Crystal & Space group & Case & Method & Result \\
\hline
WTe2 & R3m & +3% biaxial strain in the (0001) plane, other dimensions held & LDA & calculated direct gap E_g,dir 0.917 eV \\
CsRb5Au2Br4 & C2/m & -0.5% biaxial strain in the (001) plane & r²SCAN & energy difference ΔE with respect to the unstrained lattice 0.101 meV/atom; avg. in-plane stress (+ = tension) -0.076 GPa \\
LaAuGa6 & P4/mmm, no. 123 & under biaxial strain of +2% in the (100) plane, other dimensions fixed & HSE06 & calculated band gap E_g 0.00 eV \\
Mo5CuAl2 & P-4m2 & - & SevenNet-0 (machine-learned potential) & Hill-averaged shear modulus G_H 71.15 GPa; Young's modulus (Voigt–Reuss–Hill average) 190.8 GPa; c11 347.7 GPa; c12 132.2 GPa; c13 114.6 GPa; c33 386.0 GPa \\